Calculated properties

RbNa₂Cu₃P₂ (R-3m, rhombohedral) | PET-OMAD-S (machine-learned potential) | lowest optical phonon at the zone centre (negative if imaginary): 89.60 cm⁻¹
TiNb₂Si₂C₅ (P3m1, trigonal) | PET-OMat-S (machine-learned potential) | lowest optical phonon at the zone centre (negative if imaginary): 50.52 cm⁻¹
monoclinic gallium(III) oxide | PBEsol | lowest optical phonon at the zone centre (negative if imaginary): 105.6 cm⁻¹ | mean electronic relative permittivity: 4.119 | long-wavelength refractive index (mean over directions): 2.030 [experiment: electronic permittivity = 3.61, refractive index = 1.92 (at 589 nm)]
Co₄AsP₃Te₄ (Cm, monoclinic) | PET-MAD-S 1.6 (machine-learned potential) | lowest optical phonon at the zone centre (negative if imaginary): 117.4 cm⁻¹
La₄PdO₈ (Cmmm, orthorhombic) | CHGNet 0.3.0+D3(BJ) (machine-learned potential) | lowest optical phonon at the zone centre (negative if imaginary): -118.6 cm⁻¹
C₈H₆Se₂ (P2₁/c, monoclinic), fixed C₈H₆S₂ cell | rVV10 | lowest optical phonon at the zone centre (negative if imaginary): 39.07 cm⁻¹
InScB2N4 (I-42m) | MACE-MPA-0 (machine-learned potential) | lowest optical phonon at the zone centre (negative if imaginary): 193.7 cm⁻¹
ordered Hg₀.₇₅Mg₀.₂₅S (Amm2, orthorhombic) | PBEsol | lowest optical phonon at the zone centre (negative if imaginary): 17.73 cm⁻¹
V2FeNi3 (P4/mmm) | PBEsol | lowest optical phonon at the zone centre (negative if imaginary): 116.5 cm⁻¹
Ag₄Cu₂Sn₂SOTe₆ (Cm, monoclinic) | MACE-MPA-0 (machine-learned potential) | lowest optical phonon at the zone centre (negative if imaginary): 31.40 cm⁻¹
Hg3Zn2Se5 (Cm) | PET-MAD-S 1.6 (machine-learned potential) | lowest optical phonon at the zone centre (negative if imaginary): 22.26 cm⁻¹
Ti₄AuAl₃ (P4/mmm, tetragonal) | PBEsol | lowest optical phonon at the zone centre (negative if imaginary): 75.06 cm⁻¹
MnRuGe (P63/mmc) | PBEsol | lowest optical phonon at the zone centre (negative if imaginary): -88.85 cm⁻¹
Be₂Cd₃Se₄Te (Imm2, orthorhombic) | MACE-MPA-0 (machine-learned potential) | lowest optical phonon at the zone centre (negative if imaginary): 28.64 cm⁻¹
MnCoLi₂ (P4/mmm, tetragonal) | rVV10 | lowest optical phonon at the zone centre (negative if imaginary): 132.9 cm⁻¹
Lu4Sc2RhO12 (P1) | MACE-MPA-0 (machine-learned potential) | lowest optical phonon at the zone centre (negative if imaginary): 83.26 cm⁻¹
zinc germanium nitride (R3m, rhombohedral) | PBEsol | lowest optical phonon at the zone centre (negative if imaginary): 119.7 cm⁻¹
YIn₄ (P2₁/m, monoclinic) | PBEsol | lowest optical phonon at the zone centre (negative if imaginary): 29.96 cm⁻¹
Ta3CoAu2Zn6 (Cmmm) | PET-OMat-S (machine-learned potential) (remark: not the ground state) | lowest optical phonon at the zone centre (negative if imaginary): 54.84 cm⁻¹
ordered MgS₀.₂₅Te₀.₇₅ (P3m1, trigonal) | PET-OMat-S (machine-learned potential) | lowest optical phonon at the zone centre (negative if imaginary): 28.74 cm⁻¹
ZrFeCo₄ (F-43m, cubic) | EAM (force field) | lowest optical phonon at the zone centre (negative if imaginary): 57.09 cm⁻¹
La3Ru2Pb3 (C2/m) | PET-OMat-S (machine-learned potential) | lowest optical phonon at the zone centre (negative if imaginary): 40.97 cm⁻¹
FePdTi₂ (P4/mmm, tetragonal) | MACE-MPA-0 (machine-learned potential) | lowest optical phonon at the zone centre (negative if imaginary): 93.54 cm⁻¹
CrBrI2 (Cmcm) | rVV10 (remark: not the ground state) | lowest optical phonon at the zone centre (negative if imaginary): 39.25 cm⁻¹